DFT results

HSE06 predicts that HgKRbSb [#216] (remark: doubtful: it includes the strain energy of another functional's geometry) has a total energy with respect to the P6̄m2 structure of 46.48 meV per atom.

vdW-DF-cx predicts that ZrTe [P63mc] has a total energy with respect to the P6̄m2 structure of 599.4 meV per atom.

vdW-DF2 predicts that HfZrN2 [P-6m2] (started as P3m1) (remark: doubtful: it includes the strain energy of another functional's geometry) has a total energy with respect to the P6̄m2 structure of -0.05 meV per atom.

WC predicts that CdMgSe₂ [#156] (remark: doubtful: it includes the strain energy of another functional's geometry) has a total energy with respect to the P6̄m2 structure of -64.63 meV per atom.